First-principles data

crystal  case  theory  remark  adsorption energy (negative if bound) [eV]
H$_2$O$_2$ adsorbed on amorphous SiO$_2$ functionalized with Si-CH$_3$ groups at 4.1 per nm²  coverage 0.69 × 10¹⁴ cm⁻², molecular state  HSE06-D3//r²SCAN+rVV10  not checked against measurements; one small patch, and a learned potential made the glass; at best metastable, as a reacted form is lower in r2SCAN+rVV10  -0.47